{"formula": "Si3N4", "case": "N primary knock-on atom (PKA), β-phase Si3N4, primary knock-on atom off the C3 axes, 3-fold coordinated by Si, 182-atom simulation cell at 0 K, launched roughly 3° off [11-20], 60° from head-on with a bonded neighbour, aimed to miss the N atom 2.5 Å ahead by 1.4 Å", "xc": "r2SCAN molecular dynamics", "remark": "not checked against measurements", "threshold displacement energy for any permanent damage [eV]": 23.7, "Ed (Frenkel defect, not necessarily of the primary knock-on atom) [eV]": 23.7}